compound	space group	theory	bulk elastic modulus [GPa]
SnGe8C	R3m, rhombohedral	MACE-MPA-0 (machine-learned potential)	62